First-principles data

[GGA-PBE] Ca1 Cl2 Na4 Te2 (I4/mmm): hole mass (harmonic mean over directions) = 0.625 m_e
[GLLB-SC] Mg1 S2 Sn1, ultrathin sheet: hole mass (harmonic mean over directions) = 1.698 m_e
[GGA-PBE] Nb1 O4 Y1 (P4̄m2), P = 8 GPa: hole mass (harmonic mean over directions) = 1.477 m_e
[LAK] Ca3AsPO8 (R3m) (remark: doubtful): hole mass (harmonic mean over directions) = 2.355 m_e
[AM05+U] Cu1 Ga1 S1 Se1 (Cc), biaxial ε∥ = +2.4%, (100) plane: hole mass (harmonic mean over directions) = 0.342 m_e, energy relative to the unstrained cell = 9.750 meV/atom, mean in-plane stress, positive in tension = 3.198 GPa
[GGA-PBEsol] Al2 Ba1 O6 Sn1 (I4̄2m): hole mass (harmonic mean over directions) = 0.969 m_e
[r²SCAN] SrBa2F6 (P-3m1) (remark: doubtful): hole mass (harmonic mean over directions) = 6.157 m_e
[GGA-PBEsol] Br3 Cl3 Cs2 Pb2 (P4̄m2), biaxial ε∥ = +1%, (001) plane: hole mass (harmonic mean over directions) = 0.162 m_e, energy relative to the unstrained cell = 1.222 meV/atom, mean in-plane stress, positive in tension = 0.563 GPa